1. W2BaO6 [C2/m, monoclinic], vanadium at the W position, 1 out of 8: HSEsol theoretical largest spacing between adjacent energy levels near the Fermi level 1.922 eV, theoretical HOMO-LUMO energy gap ΔEHL 0.765 eV, total magnetic moment per cell 1 μ_B, highest spin moment of any atom 1.248 μ_B
2. SnPd5Se [P4/mmm, tetragonal], neutral Se vacancy, supercell size: 28 atoms: mBEEF N(E) within ~0.4 eV of EF 0.441 states/eV per atom
3. Ga2Ba3Ge2 [Immm, orthorhombic], Zn at the Ga position, 1 out of 10: r2SCAN a 4.344 Å, unit cell dimension b 5.074 Å, lattice parameter c 19.86 Å, average distance from the impurity site to the 3 nearest atoms 2.551 Å, volume change per atom 0.158 %
4. GaRh2Hf [I4/mmm, tetragonal]: r2SCAN N(E) within ~0.4 eV of EF 0.272 states/eV per atom
5. Al3AgNi [R3m, rhombohedral], neutral Ni vacancy, supercell size: 35 atoms: r2SCAN N(E) within ~0.4 eV of EF 0.468 states/eV per atom
6. ZnHg2STe2 [I-4m2, tetragonal], (100) surface plane, 10.9 Å thin film: PBEsol ionization energy 4.99 eV
7. Pt3Sc2Ca [P4/mmm, tetragonal], Co at the Pt position (14-fold site), 1 out of 12: BEEF-vdW energy of substitution 1.82 eV
8. Ga2Au8Sb [C2/m, monoclinic]: PBEsol+D3(BJ) (remark: doubtful: the k-mesh, or the interpolation on it, may be too coarse) N(E) within ~0.4 eV of EF 0.305 states/eV per atom
9. InWO4 [Cmmm, orthorhombic], (010) surface plane, 7.0 Å thin film: SevenNet-0 (machine-learned potential) γ_surf 0.41 J/m^2
10. Pt2Sc2Mg [P4/mbm, tetragonal], neutral Pt vacancy, supercell size: 30 atoms: PBEsol N(E) within ~0.4 eV of EF 0.749 states/eV per atom
11. beta-TaNO, Al at the Ta position, 1 out of 8: HSE06 theoretical largest spacing between adjacent energy levels near the Fermi level 2.624 eV, theoretical HOMO-LUMO energy gap ΔEHL 2.624 eV [observed: undoped TaNO (P21/c): band gap = 2.5 eV (approximate value)]
12. InNbS2 [P-6m2, hexagonal], (11-20) surface plane, 9.8 Å thin film: HSE12s theoretical band-gap energy 0.00 eV